Simulation summary

formula  space group  system  functional  remark  result
hexagonal CSi$_5$  P$\bar{6}$m2  neutral carbon vacancy, C-rich environment, 36 atoms per supercell  PET-OMat-S (machine-learned potential)  doubtful: a label or description may not fit the structure that was computed  formation energy -0.57 eV
orthorhombic TiVSi$_4$  F222  -  DFT (PBEsol)  -  density of states within about 0.4 eV of the Fermi level 0.358 states/eV per atom
tetragonal La$_2$Si$_3$N$_4$O$_3$  P$\bar{4}$2$_1$m  (100) facet, 7.8 Å thick layer  r2SCAN meta-GGA  -  electron affinity 1.88 eV
orthorhombic PtSi  Pnma  Au substituting for Pt, 1 in 16  r2SCAN meta-GGA  -  substitution energy 2.02 eV
trigonal In$_2$GaAl$_3$N$_6$  P3m1  carbon replacing nitrogen (site 4 of 6), 1-in-18 replacement  r2SCAN meta-GGA  -  substitution energy 4.47 eV
orthorhombic CdZnTe$_2$  Pmn2$_1$  (100) facet, 4.5 Å thick layer  PBE0@PBE  -  theoretical smallest direct gap 3.873 eV
orthorhombic Fe$_2$CoNi  Cmcm  (001) facet, 8.1 Å thick layer  r2SCAN meta-GGA  -  work function 4.85 eV
orthorhombic HfTiO$_4$  P2$_1$2$_1$2  (010) facet, 10.1 Å thick layer  DFT (PBEsol)  -  ionization energy 6.79 eV
orthorhombic SrAg$_2$  Imma  -  r2SCAN meta-GGA  doubtful: it includes the strain energy of another functional's geometry  formation energy -0.29 eV/atom
CdI2-type HfS$_2$  -  -  r2SCAN meta-GGA  -  hole mass (harmonic mean over directions) 0.777 m_e
rhombohedral GeGaSbTe$_4$  R3m  two-dimensional (2D) nanosheet, thickness of 2 layers  DFT-LDA  -  density of states within about 0.2 eV of the Fermi level 0.414 states/eV per atom
Cd3ZnS3Se  Pm  Ag substituting for Zn, 1 in 4  SevenNet-l3i5 (machine-learned potential)  -  substitution energy 1.69 eV
trigonal SrCeO$_3$  P3m1  neutral oxygen vacancy (9-fold site), 45 atoms per supercell, pure elements as reference  DFT (PBE)  -  formation energy 3.62 eV
tetragonal Cu$_3$Se$_2$  P$\bar{4}$2$_1$m  (100) facet, 12.8 Å thick layer  DFT (PBE)  -  work function 5.44 eV
orthorhombic HfTiN$_2$  Pmmn  (010) facet, 4.4 Å thick layer  DFT-LDA  -  theoretical band gap 0.00 eV
trigonal In$_2$Ga$_2$SSe$_3$  P3m1  neutral selenium vacancy (site 3 of 3), calculated in a cell of 32 atoms  HSE06 hybrid DFT  doubtful  theoretical widest gap near the Fermi level 0.501 eV
ferroelectric NaNO$_2$  -  (010) facet, 5.4 Å thick layer  DFT (PBEsol)  -  ionization energy 6.29 eV
monoclinic SnSi$_4$C$_2$Ge$_3$  Cm  neutral native germanium interstitial, calculated in a cell of 30 atoms  r2SCAN meta-GGA  -  largest shift of a host atom 1.414 Å
cubic Mg$_3$ZnS$_4$  Pm$\bar{3}$m  -  DFT (PBEsol)  -  shear modulus (Hill average) 54.15 GPa; Young's modulus (Hill average) 133.5 GPa; elastic constant C11 156.1 GPa; elastic constant C12 46.98 GPa; elastic constant C44 53.89 GPa
Ga4AlN3P2  R3m  -  MACE-MPA-0 (machine-learned potential)  -  bulk modulus 102 GPa
FeNi3B2  Fmm2  -  DFT (PBEsol)  not the ground state  formation energy -0.31 eV/atom
trigonal Mg$_4$H$_2$O$_5$  P$\bar{3}$m1  two-dimensional (2D) nanosheet, thickness of 2 layers  r2SCAN+rVV10  -  mean electron effective mass 0.92 m_e
tetragonal InAl$_2$As$_3$  I$\bar{4}$m2  -  PET-MAD-S 1.6 (machine-learned potential)  -  volume 24.6 Å³/atom
monoclinic Al  C2/m  -  r2SCAN meta-GGA  -  density of states within about 0.4 eV of the Fermi level 0.375 states/eV per atom
hexagonal WMoTe$_4$  P$\bar{6}$m2  neutral tungsten vacancy, 24 atoms per supercell, pure elements as reference  PET-MAD-S 1.6 (machine-learned potential)  doubtful: it includes the strain energy of another functional's geometry  formation energy 1.96 eV
Sn3Ge3SeS2Te3  Cm  (010) surface, 6.2 Å film  PET-OMAD-S (machine-learned potential)  -  surface energy 0.46 J/m2
orthorhombic GaAl$_2$Sb$_2$As  Imm2  (100) facet, 10.7 Å thick layer  PBE+D3  -  electron affinity 4.03 eV
rhombohedral AgTaO$_3$  R$\bar{3}$c  (11$\bar{2}$0) facet, 8.2 Å thick layer  DFT (PBEsol)  -  theoretical band gap 1.84 eV
ordered Al0.25In0.25Ga0.5Sb0.75As0.25  Pm  -  DFT (PBEsol)  -  energy of mixing from AlInGa2Sb4 and AlInGa2As4 in the Pm structure 29.64 meV/atom
rhombohedral PdAu  R$\bar{3}$m  neutral palladium-on-gold antisite defect, Pd-rich environment, 32 atoms per supercell  PET-OMAD-S (machine-learned potential)  -  formation energy -0.08 eV
orthorhombic InS  Pnnm  (001) facet, 7.9 Å thick layer  DFT (PBEsol)  -  mean distance to the nearest neighbour 2.530 Å; distance between the film's outermost nuclei 8.827 Å; shortest distance between two atoms 2.527 Å
orthorhombic Ga$_2$Al$_2$PN$_3$  Fmm2  (110) facet, 11.9 Å thick layer  HSE06@PBE  -  ionization energy 5.10 eV